First-principles data

hydroxylated (010) surface of β-Ga$_2$O$_3$ with OH densities of 5.8 nm⁻² (terminal) and 5.8 nm⁻² (bridging), C atom (in C2H6Ga; bonded to 3 H and Ga; one of 2 alike) of the adsorbed product of the step O-H* + GaMe3 → O-GaMe2* + CH4, surface coverage 0.73 nm⁻²; r2SCAN ΔSCF on r2SCAN+rVV10 geometries (remark: not checked against measurements; the product may have lower forms); E$_B$(C 1s) − E$_B$(C 1s, C bonded to 3 H and Ga in gas-phase GaMe3): -1.09 eV; initial-state part of the C 1s shift (relative to C bonded to 3 H and Ga in gaseous GaMe3): 0.12 eV; final-state (screening) part of the C 1s shift (relative to C bonded to 3 H and Ga in gaseous GaMe3): -1.21 eV
Al2O3 on Ga-terminated GaAs(001), O atom (bonded to 4 Al at 1.82 to 1.94 Å; 5.8 Å into the amorphous Al2O3 from the interface) in a stack; r2SCAN ΔSCF on HSE06 geometries (remark: atoms' shifts narrowly missed their lab check; one small model of the interface); O 1s BE shift (reference: mean peak position inside the amorphous Al$_2$O$_3$ film): 0.62 eV
Re(0001) with 3.8 F per nm² on its terrace, etch step *ReF3 + *F → ReF4(g) (the Re is an adatom, and takes F from the terrace), 1.05 nm² cell; rev-vdW-DF2//r2SCAN+rVV10 (remark: not checked against measurements; a structure isn't fully relaxed; the open-shell product is less sure; the path was followed in a higher electronic state); overall barrier including desorption (largest rise from any state to a later one): 4.05 eV
Ge dangling-bond defect of the Ge_2O≡Ge type near the interface of Al$_2$O$_3$ on Ge(001), 0.3 Å into the Ge from interface 2, the lower (001) face of Ge against Al2O3, total charge +1, reaction: among the atoms of Ge-H + H in a bond of the channel, a step that breaks Ge-H, Ge-H, Ge-H and O-Al and forms Ge-H, Ge-Ge and O-H; HISS (remark: one path at one site in one model; a more direct path may be much lower; not checked against measurements); forward activation energy: 0.51 eV; activation energy for the reverse reaction, E$_a$,r: 2.89 eV
zincite (OZn), interstitial K ($\mathrm{K_{i}}$), in the energetically most favorable arrangement on its migration route; r²SCAN (remark: a rival form or path lies close; not checked against measurements); relaxation volume for q = +1, E$_F$ at the VBM: 20.6 Å3; V$_{rel}$ (q = +1, E$_F$ = CBM): 22.2 Å3
surface-hydroxylated m-HfO$_2$($\bar{1}$11) (2.3 OH_t and 2.3 OH_br per nm²), surface Hf atom (bonded to 6 O, and to O of the adsorbate; 1.8 Å below the adsorbate-free surface's top heavy atom) beside the adsorbed product of the step O-H* + O-Hf(OMe)3* → (O)2Hf(OMe)2* + MeOH (earlier: Hf(OMe)4 monomer binds at O-H and loses OMe as MeOH), surface coverage 0.76 nm⁻²; r2SCAN ΔSCF on r2SCAN+rVV10 geometries (remark: its lab check passed, but had no case like this; the product may have lower forms; less sure for a transition metal in a compound); Hf 4f7/2 binding energy shift relative to the substrate peak: 0.07 eV; initial-state component of the Hf 4f7/2 binding energy shift with respect to the substrate line: 0.02 eV; Hf 4f7/2 final-state shift vs. the substrate line: 0.05 eV
low-density amorphous structure of InGaZnO$_4$ at 5.24 grams per cubic centimetre, O atom (neighbours Ga at 1.82 Å (which has 3 O), Ga at 1.94 Å (5 O), In at 2.08 Å (6 O); 2.68 Å from the defect) at interstitial H (charge -1; as H on metal; nearest metals Ga at 1.6 Å, Zn at 1.7 Å, In at 3.3 Å, Ga at 3.4 Å and In at 3.4 Å); LAK ΔSCF on r2SCAN geometries (remark: not checked against measurements; a learned potential made the glass; usually not the lowest form at this charge; without the cell's charged background, about 0.2 eV higher per unit of positive charge); O 1s core-level shift (CLS) from the mean O binding energy in the pristine film: -0.38 eV
gas-phase reaction Pd(MeCp)(allyl) → Pd(MeCp) + allyl; PBE0-D3(BJ); shortest Pd-C distance to the leaving group in the reactant geometry: 2.066 Å; r$_{max}$(Pd–C), leaving ligand, reactant: 2.122 Å; Wiberg-Mayer bond order to the leaving group (total): 1.32; Bader charge of the leaving ligand in the reactant: -0.08 e; electronic dissociation energy to unrelaxed fragments: 357 kJ mol⁻¹
an O vacancy in amorphous In-Zn oxide (In:Zn = 1:2), mean over sites; HISS (remark: a learned potential made the glass; not checked against measurements); lowest vacancy hopping barrier for a single hop in the +2 charge state: 0.49 eV
sinoite (N$_2$OSi$_2$), Al–vacancy defect pair ($\mathrm{Al_{Si}}$–$\mathrm{V_{N}}$), charge -1, spin 1/2, about C1 symmetry, nucleus: Si with 1 O at 1.63 Å and 3 N at 1.70 to 1.73 Å, 2.95 Å from the atom with the most spin; r2SCAN on HSE06 geometries; N↑ − N↓ in the atom's Voronoi cell: 0.011 electrons
Pt 3-atom cluster on the bare (001) face of tetragonal W$_2$N (β-Mo$_2$N-type), lowest-energy structure found, unreacted with the surface; PBEsol (remark: the same calculation in r2SCAN+rVV10 missed its lab check; a much lower form may have been missed; rests on an intact structure that is metastable against reacting with the surface; the surface is metastable, as it has a lower form; the flat form isn't level); E$_b$/n relative to isolated adatoms (positive = attractive): -0.28 eV; detachment energy of one atom to an isolated adatom: 0.47 eV; formation energy per atom with respect to bulk metal: -0.14 eV
amorphous SiO$_2$ with a surface Si-CH$_3$ density of 4.1 nm⁻², B atom (in BF2; bonded to 2 F, and to C of the surface) of reacted BF3 (split into CH3BF2 (with CH3 from the slab, with no bond to the surface) and F (on Si)), surface coverage 0.69 nm⁻²; r2SCAN+rVV10 (remark: one small patch, and a learned potential made the glass; other products may be lower); B-F bond distance: 1.33 Å; length of the B-C bond to the substrate: 1.55 Å; height z (z = 0 at the top heavy atom of the adsorbate-free surface): -1.2 Å
reaction of adsorbed MoBr with adsorbed H to give adsorbed Mo and adsorbed HBr on the (110) surface of molybdenum; rev-vdW-DF2 (remark: this method missed its lab check; only an estimate, as no saddle converged; the top lies below the separated reactants or products); E$_{act}$ vs. separately adsorbed reactants: 1.78 eV
GaN (10$\bar{1}$0) (clean, 1 In in nearest like top-layer site not bonded to reaction site), reaction NH3(g) → NH2* + H* (dissociative adsorption; NH2 goes to the Ga atom and H to the N atom) at two bonded surface atoms (bare Ga and bare N), cell cross-section 1.32 nm² parallel to the surface; rev-vdW-DF2//r2SCAN+rVV10 (remark: r2SCAN+rVV10 missed its lab check on barriers; the adsorbed state is at another site); ΔE‡ (from the adsorbed state): 0.91 eV
the reaction Ru(EtCp)2* → Ru(EtCp)* + (EtCp)* on Ru(0001); optB88-vdW//rev-vdW-DF2 (remark: the same calculation in rev-vdW-DF2 missed its lab check; the path may rise further; only an estimate, as no saddle converged); E$_{TS}$ − E$_{IS}$, with the adsorbed reactant as initial state: 1.65 eV; transition-state energy relative to the gas-phase reactant: 0.20 eV
the third intermediate in the aqueous cleavage of the B-O bond of B(OH)2-OB(OH)2 (a cluster model of B2O3) by water, 3 further explicit waters, in pure water, associative path; at this point: adduct; ωB97M-V/SMD//B3LYP-D4; B-O Wiberg bond order (bond to the leaving group): 0.48; IAO charge on the central B atom: 0.92 e; partial charge on the leaving oxygen from intrinsic atomic orbital analysis: -0.65 e
an isolated pair of neutral Ga and As atoms, lowest electronic state found, relative to the separate atoms; scalar-relativistic LDA (remark: not checked against measurements); interaction energy ΔE$_{int}$ at 0.25 Å: 10375.0 eV; interaction energy ΔE$_{int}$ at 0.3 Å: 6829.9 eV; interaction energy ΔE$_{int}$ at 0.35 Å: 4500.2 eV; interaction energy ΔE$_{int}$ at 0.4 Å: 3090.5 eV; interaction energy ΔE$_{int}$ at 0.45 Å: 2213.0 eV; interaction energy ΔE$_{int}$ at 0.5 Å: 1612.9 eV
gaseous TiCl3(NCMe), name: (acetonitrile)trichlorotitanium; ωB97M-V//ωB97X-D3(BJ) (remark: not checked against measurements); AEA: 1.56 eV
thermal ALD of CoAl on Al/Co-terminated CoAl(110) from Co(Me-amd)2, then Al(N(CH3)2)3, then H2, doses: 10 Pa for 2 s then 100 Pa for 10 s then 100 Pa for 10 s, with 5 s purges, Me-amd: N,N'-dimethylacetamidinate; a mean-field microkinetic model on RPBE//rev-vdW-DF2 (worse than guessing on published processes) (remark: this model missed its lab check; the model has no sink for the precursor's carbon, so any that stays limits growth; no growth of CoAl, with solid AlN favoured; that may be false, as this functional puts deposition too far uphill; not yet steady); net growth per cycle of aluminum at a deposition temperature of 100 °C: 0.00 atoms/nm²; net growth per cycle of cobalt at a deposition temperature of 100 °C: 0.028 atoms/nm²
gaseous OsCl⁻, quintet, anion of: osmium monochloride; PBE0-D3(BJ)//ωB97X-D3(BJ) (remark: the triplet is spin-contaminated, so the true gap may differ much); triplet–quintet electronic energy gap, E(triplet) − E(quintet): 0.66 eV
the gas-phase dissociation Ge(NMe2)⁻ → Ge⁻ + NMe2; ωB97M-V//ωB97X-D3(BJ) (remark: not checked against measurements; a ground state's spin is unsure); 0 K dissociation energy: 2.24 eV
a 6-atom Ti cluster on bare β-Mo2N(001), lowest flat-lying form; PBEsol; minimum intra-cluster Ti-Ti bond length: 2.68 Å; d$_{min}$ to surface N: 1.91 Å; net atomic charge summed over the cluster, Bader method: 3.82 e; sum of the Hirshfeld spin moments of the cluster atoms: 0.6 Bohr magnetons; cluster/support interaction energy with the isolated cluster kept at its adsorbed geometry (positive for attraction): 21.69 eV
amorphous indium gallium zinc oxide with an atomic ratio of In:Ga:Zn = 1:1:4, In atom (with a share of the trapped electrons; neighbours O at 2.10, 2.20, 2.30 and 2.40 Å; nearest metal Zn at 2.68 Å; 4.08 Å from the defect) at interstitial H (charge -1; as a hydroxyl; nearest metals Ga at 2.4 Å, Zn at 2.5 Å, Zn at 2.6 Å, Ga at 2.8 Å and Ga at 3.0 Å); LAK ΔSCF on r2SCAN geometries (remark: not checked against measurements; a learned potential made the glass; it may ionize in a larger cell; metals trap two of the electrons, and in HSE06 such forms are almost never as stable as charge +1; without the cell's charged background, about 0.2 eV higher per unit of positive charge); In 3d core-level shift (CLS) from the mean In binding energy in the pristine film: -0.61 eV
O-loss channel forming IrOCl$_2$⁻ in DEA to gaseous IrO$_2$Cl$_2$; r2SCAN-D4//ωB97X-D3(BJ) (remark: not checked against measurements); reaction threshold energy from thermochemistry at 0 K: 1.00 eV